Within DFT-r2SCAN, a (0001)-oriented surface of AsDy15O24 [#146] is found to have a specific surface energy of 1.08 J/m2.

Within DFT-r2SCAN, a (001)-oriented surface of intermetallic Ta13Fe2 [#58] is found to have a specific surface energy of 2.75 J/m2.

A (110)-oriented surface of thorium titanium nitride Th2TiN3 [#71] was studied in DFT-r2SCAN, where its specific surface energy equals 1.55 J/m2.

A (10-11)-oriented surface of hcp Ti was studied in DFT-r2SCAN, where its specific surface energy equals 2.12 J/m2. Experiment gives Ti (P63/mmc) a mean surface energy of 1.7 J/m².